First-principles data

DD-RSH-CAM predicts that Ti on Si's site in GeSi3 (P-4m2) (an ordered alloy, on the 2g site with 2 Si + 2 Ge neighbours at a mean 2.38 Å) has a nearest-neighbour Ti–Si distance, charge state 0 of 2.49 Å, a displacement of Ti from the lattice site in charge state 0 of 0.03 Å, a nearest-neighbour Ti–Si distance, charge state -1 of 2.52 Å and a displacement of Ti from the lattice site in charge state -1 of 0.03 Å.